Al4SiGe3P4 (space group Cm), -1% biaxial strain in the (001) plane / GGA-PBEsol (remark: doubtful) / average electronic part of the relative permittivity: 11.06 / n∞ (orientational average): 3.325
ordered Mg0.75Hg0.25S (space group #65), under +1.8% shear between [100] and [010] / r²SCAN / E_strained − E_unstrained: 0.878 meV per atom / shear component of the stress tensor: 0.839 GPa
CaRbCsI4 (space group #107) / GGA-PBEsol / average electronic part of the relative permittivity: 3.218 / n∞ (orientational average): 1.794 / signed birefringence (nε − nω): -0.011
1T-PdSe2 / rev-vdW-DF2 / DOS near EF (about ±0.2 eV): 0.423 states/eV per atom / avg. Fermi velocity vF: 5.323 10⁵ m/s
Pb3HgS3Se (space group #47) / PET-OMAD-S (machine-learned potential) / average volume per atom: 25.0 Å³/atom
AcCsSe2 (space group #194), biaxial ε∥ = +1.6%, (11-20) plane / GGA-PBEsol (remark: without LO-TO splitting) / highest-frequency Γ mode without LO–TO splitting: 163 cm-1
AlGaInPTe3 (space group #8) / HSE / ΔEf: -0.45 eV per atom
PbLaSbO6 (space group #149), pressure: 5 GPa / PBEsol+D3(BJ) / calculated band gap: 2.30 eV